{"formula": "Cs2SiH2F4", "sg": "#12", "xc": "DFT-r2SCAN", "shortest interatomic contact [Å]": 1.520}
{"formula": "MgCuP", "sg": "#194", "case": "substitutional indium on the magnesium site, 1 in every 24 substituted", "xc": "DFT-r2SCAN", "density of electronic states g(E) within roughly 0.4 eV on either side of the Fermi level [states/eV per atom]": 0.102}
{"formula": "ZrTi2O6", "sg": "#5", "case": "neutral vacant oxygen site (site 2 of 3), 36-site supercell", "xc": "DFT-PBEsol", "average displacement of first-nearest-neighbor atoms away from the defect site [Å]": -0.149, "maximum host-atom displacement Δr_max [Å]": 0.607}
{"formula": "SrCaZrPbO6", "sg": "#146", "xc": "DFT-PBEsol", "calculated band gap Eg [eV]": 2.47}